DFT results

lead zinc tin sulfide (Pb3ZnSn2S6) [C2/m, #12]
functional: SevenNet-l3i5 (machine-learned potential)
bulk modulus B0: 20 GPa

tantalum gallium silicide (Ta4GaSi) [I422, #97]
functional: MACE-MPA-0 (machine-learned potential)
bulk modulus B0: 219 GPa

Ti3SSe3Te2 [P3m1]
functional: rVV10
bulk modulus B0: 35 GPa

gold aluminum selenide (AuAlSe2) [P2/c, #13]
functional: SevenNet-0 (machine-learned potential)
bulk modulus B0: 50 GPa

GaIn6Sb2As5 [R3m, #160]
functional: PET-OMat-S (machine-learned potential)
bulk modulus B0: 45 GPa

MoAgNi2 [Pmm2]
functional: MACE-MPA-0 (machine-learned potential)
bulk modulus B0: 177 GPa

Mg4BiPN6 [Cm, #8]
functional: GGA-PBEsol
bulk modulus B0: 126 GPa

BaSrCaS3 [C2/m]
functional: HISS
bulk modulus B0: 53 GPa